Computed values

the second transition state in the aqueous oxidation of the Si-Si bond of SiH(SiH3)2-SiH3 (a cluster model of silicon) by HO2⁻ (6 further explicit waters, etchant at 1 mol/L, multistep oxidation; at this point: 2 Si-O bonds form, Si-Si breaks and O-O breaks) was studied in B3LYP-D4/C-PCM, where its Si-Si distance (bond to the leaving group) equals 2.496 Å, its magnitude of the imaginary frequency equals 540 cm-1, its Si-O distance (forming bond) equals 2.556 Å and its angle between the forming bond and the bond to the leaving group equals 41 degrees.
the intermediate in the aqueous oxidation of the Si-Si bond of SiH2-Si on an edge of a ten-atom cage cut from silicon and capped with H, as on a (100) face (a cluster model of silicon) by peracetic acid with HF (3 further explicit waters, etchant at 1 mol/L, its parts already together, multistep oxidation; at this point: adduct) was studied in B3LYP-D4/C-PCM, where its Si-Si distance (bond to the leaving group) equals 2.374 Å, its Si-O distance (new bond) equals 1.940 Å and its angle between the new bond and the bond to the leaving group equals 82 degrees.
the second intermediate in the aqueous oxidation of the Si-Si bond of SiH(OH)2-SiH3 (a cluster model of silicon) by peracetic acid with HF (3 further explicit waters, etchant at 1 mol/L, its parts already together, multistep oxidation; at this point: adduct) was studied in B3LYP-D4/C-PCM, where its Si-Si distance (bond to the leaving group) equals 2.360 Å.
Within B3LYP-D4/C-PCM, the third transition state in the aqueous oxidation of the Si-Si bond of Si(OH)3-SiH(SiH3)2 (a cluster model of silicon) by peracetic acid (3 further explicit waters, etchant at 1 mol/L, multistep oxidation; at this point: Si-O forms, Si-Si breaks, O-O breaks and H transfer) is found to have a Si-Si distance (bond to the leaving group) of 2.433 Å and a magnitude of the imaginary frequency of 425 cm-1.